First-principles data

rhombohedral La6IrO12 (R-3, rhombohedral) / DFT (PBEsol) (remark: doubtful: two programs disagree under PBEsol) / median energy of the optical transitions 6.052 eV
tetragonal Ag3CuS2 (I41/a, tetragonal), +1.6% isotropic strain within the (001) plane / DFT (PBEsol) / median energy of the optical transitions 3.359 eV / energy relative to the unstrained cell 0.742 meV/atom / mean in-plane stress, positive in tension 0.494 GPa